Calculated properties

P-4m2 InAlP$_{2}$ doped with 1.4×10²¹ cm⁻³ C (12.5% of the In sites), ordered alloy, charge-neutral dopants repeated periodically, cell at the pristine-host r2SCAN lattice, dopant site symmetry m (Cs), spin-orbit omitted
functional: HSE06 on r2SCAN geometries
remark: not checked against measurements; another form is close in energy, and other methods may prefer it
calculated lowest majority-spin in-gap impurity band centre, E − E$_{VBM}$: 0.31 eV
calculated lowest majority-spin in-gap impurity band, lower edge relative to the valence band maximum: 0.19 eV
calculated upper edge of the lowest majority-spin in-gap impurity band above the VBM: 0.39 eV
fractional occupation of the lowest-energy majority-spin impurity band in the gap: 100 %
C contribution to the lowest impurity band within the band gap, majority-spin channel: 28 %
fraction on the neighbours of C of the lowest majority-spin impurity band in the gap: 35 %

HfS$_{2}$:Nb (space group P-3m1) with Nb substituting 11.1% of Hf, [Nb_Hf] = 1.7×10²¹ cm⁻³, layered bulk, neutral dopants in a periodic supercell, undoped r2SCAN+rVV10 lattice parameters, without SOC
functional: TASK on r2SCAN+rVV10 geometries
remark: not checked against measurements; its carriers are neither clearly free nor bound
calculated lowest majority-spin in-gap impurity band centre, E − E$_{VBM}$: 1.23 eV
calculated lowest majority-spin in-gap impurity band, lower edge relative to the valence band maximum: 1.04 eV
calculated upper edge of the lowest majority-spin in-gap impurity band above the VBM: 1.46 eV
fractional occupation of the lowest-energy majority-spin impurity band in the gap: 50 %
Nb contribution to the lowest impurity band within the band gap, majority-spin channel: 63 %
fraction on the neighbours of Nb of the lowest majority-spin impurity band in the gap: 18 %

bulk ZnO (P63mc) in which manganese occupies 6.25% of the zinc positions (impurity density 2.6×10²¹ cm⁻³), periodic dopants in the neutral charge state, lattice vectors of the r2SCAN-relaxed undoped host, spin-orbit effects omitted
functional: LAK on r2SCAN geometries
remark: not checked against measurements; the valence band edge is ill-defined
calculated lowest majority-spin in-gap impurity band centre, E − E$_{VBM}$: 0.13 eV
calculated lowest majority-spin in-gap impurity band, lower edge relative to the valence band maximum: 0.05 eV
calculated upper edge of the lowest majority-spin in-gap impurity band above the VBM: 0.19 eV
fractional occupation of the lowest-energy majority-spin impurity band in the gap: 100 %
Mn contribution to the lowest impurity band within the band gap, majority-spin channel: 69 %
fraction on the neighbours of Mn of the lowest majority-spin impurity band in the gap: 17 %